First-principles data

- hexagonal MoCo2 (P6_3/mmc, No. 194), (10-10)-oriented surface, d_slab = 8.0 Å: MS1 (remark: doubtful: it includes the strain energy of another functional's geometry) surface energy γ 2.62 J m-2
- Nb8V2Mo (C2/m): HSE06 (remark: doubtful: it includes the strain energy of another functional's geometry) formation energy from the elements 0.01 eV atom⁻¹
- Pd3PtGe2 (C2/c), (001) surface, 3.8 Å film: HSE06 N(E) within ~0.2 eV of EF 0.328 states/eV per atom
- tetragonal VAu3 (P4/nmm, No. 129), (101)-oriented surface, d_slab = 9.1 Å: LDA (remark: doubtful: it includes the strain energy of another functional's geometry) surface energy γ 1.65 J m-2
- orthorhombic Ti3S (Cmcm, No. 63), chlorine at the sulfur position (ClS), 1/6 substitution: r2SCAN lattice parameter along the a axis 3.338 Å, unit-cell edge length b 9.338 Å, cell parameter along the c axis 7.715 Å, doped-site bond distance d_avg, averaged over the 9 nearest neighbours 2.565 Å, relative change in mean atomic volume 0.182 %
- Ta4VMn5 (P4/mmm), (101) surface, 5.9 Å film: PBEsol surface energy γ 3.71 J m-2
- BaScAuTe3 (Cmcm), Se substituting for Te (3-fold site), 1 in 18: DSH calculated largest gap near EF 1.279 eV, calculated electronic gap between occupied and empty levels 1.279 eV
- Hf4NbZn5 (P4/mmm): MACE-MPA-0 (machine-learned potential) (remark: doubtful: the cell is unstable against strain in DFT) bulk modulus K 113 GPa
- trigonal Mo2C (P-31m, No. 162), (10-10)-oriented surface, d_slab = 4.5 Å: PBEsol N(E) within ~0.2 eV of EF 1.047 states/eV per atom
- tetragonal SrScPt2In (I-4m2, No. 119), mercury at the indium position (HgIn), 1/5 substitution: EV93 N(E) within ~0.4 eV of EF 0.641 states/eV per atom
- tetragonal ScGeNbO6 (P4_2nm, No. 102), tin at the niobium position (SnNb), 1/4 substitution: HSE06 calculated largest gap near EF 3.569 eV, calculated electronic gap between occupied and empty levels 0.000 eV
- KAcSeTe (R3m), Cl substituting for Se, 1 in 7: r2SCAN (remark: doubtful) net spin magnetisation per cell 0.204 μ_B, largest on-site spin moment 0.013 μ_B
- orthorhombic Sc5Sb4Bi (Immm, No. 71), neutral vacant scandium site (VSc) (site 2 of 3), 30 atoms per supercell, pure elements as reference: rMS-RPBEl (remark: doubtful: it includes the strain energy of another functional's geometry) defect formation energy 3.71 eV
- orthorhombic ordered In0.8Ga0.2As0.2Sb0.8 (Imm2, No. 44), (100)-oriented surface, d_slab = 9.0 Å: PET-MAD-S 1.6 (machine-learned potential) surface energy γ 0.48 J m-2
- cubic PtZnIn (F-43m, No. 216), (110)-oriented surface, d_slab = 4.3 Å: PBEsol N(E) within ~0.2 eV of EF 0.355 states/eV per atom
- monoclinic YSc3Al4N8 (Cm, No. 8), neutral oxygen in an interstitial position (O_i), 48 atoms per supercell, pure elements as reference: r2SCAN defect formation energy -0.75 eV
- Zr2BTe (P63/mmc), (11-20) surface, 3.6 Å film: PBEsol surface energy γ 1.63 J m-2
- Sr2Pt2Sn (P-1): r2SCAN+D3(BJ)+SOC N(E) within ~0.4 eV of EF 0.454 states/eV per atom
- orthorhombic Zr2ZnSi (Amm2, No. 38), (010)-oriented surface, d_slab = 3.8 Å: rev-vdW-DF2 (remark: doubtful: it includes the strain energy of another functional's geometry) surface energy γ 2.15 J m-2
- V2Rh3 (Immm), (010) surface, 5.4 Å film: PBEsol (remark: doubtful: the cells may differ in a second way, such as a distortion that only some of them made, so their differences needn't come from the stated change) largest on-site spin moment 1.442 μ_B
- monoclinic LiMgSc8Ag2Zn4 (P2/m, No. 10): BEEF-vdW (remark: doubtful: it includes the strain energy of another functional's geometry) MgSc4AgZn2–LiSc4AgZn2 mixing energy (R-3m endmembers as reference) -0.277 meV atom⁻¹
- trigonal Ti3Ta4SiC4 (P3m1, No. 156), hafnium at the tantalum position (HfTa) (site 1 of 4), 1/16 substitution: r2SCAN+SOC N(E) within ~0.4 eV of EF 0.414 states/eV per atom
- TaB2 (P-3m1), Ba substituting for Ta, 1 in 18: r2SCAN+SOC energy of substitution 7.56 eV
- orthorhombic Zr2NbCo4Ge4 (Imm2, No. 44): SG4 N(E) within ~0.4 eV of EF 0.717 states/eV per atom
- orthorhombic ordered SnS0.5Te0.5 (Pmc2_1, No. 26): r2SCAN volume 30.2 Å3/atom
- orthorhombic Ag5Cu4 (Fmm2, No. 42): EAM (force field) volume 14.8 Å3/atom
- monoclinic Sr2ZnNSb (P2_1/m, No. 11), aluminum at the zinc position (AlZn), 1/8 substitution: BLYP (remark: doubtful) net spin magnetisation per cell 0.063 μ_B, largest on-site spin moment 0.001 μ_B
- hexagonal NbSe2 (P6_3/mmc, No. 194), arsenic at the niobium position (AsNb) (site 1 of 2), 1/12 substitution: rVV10 N(E) within ~0.4 eV of EF 0.641 states/eV per atom
- rhombohedral In2Ga3Al2P7 (R3m, No. 160), germanium at the aluminum position (GeAl) (site 1 of 2), 25% Ge-doped: r2SCAN lattice parameter along the a axis 3.976 Å, cell parameter along the c axis 67.41 Å, doped-site bond distance d_avg, averaged over the 4 nearest neighbours 2.373 Å, relative change in mean atomic volume 0.528 %
- monoclinic Mg2BN2Br (C2/c, No. 15), (010)-oriented surface, d_slab = 9.9 Å: HSE06 electron affinity (EA) 2.49 eV
- TiV3C2Ge2 (P3m1), As substituting for Ge (6-fold site), 1 in 8: HSE06 N(E) within ~0.4 eV of EF 0.355 states/eV per atom
- tetragonal MoRh2Al (P4/mmm, No. 123): MACE-MPA-0 (machine-learned potential) (remark: without LO-TO splitting) highest-frequency Γ mode without LO–TO splitting 310 cm⁻¹